a-InGaZnO (In:Ga:Zn = 2:1:3), O atom (bonded to 1 In and 3 Zn at 1.97 to 2.10 Å), defect-free, quenched sample 7 by r2SCAN with semicore states (remark: such values missed their lab check; a learned potential made the glass) → quadrupole coupling C_Q of ¹⁷O -2.90 MHz
amorphous Ga-Zn oxide (Ga:Zn = 1:1), O atom (bonded to 1 Ga and 2 Zn; 3.68 Å from the defect) at an O vacancy (charge 0; the missing O was bonded to 3 Ga; nearest metals Ga at 1.6 Å, Ga at 1.7 Å, Ga at 2.4 Å, Zn at 3.0 Å and Zn at 3.4 Å) by LAK on r2SCAN geometries (remark: such values missed their lab check; a learned potential made the glass) → quadrupole coupling C_Q of ¹⁷O -4.09 MHz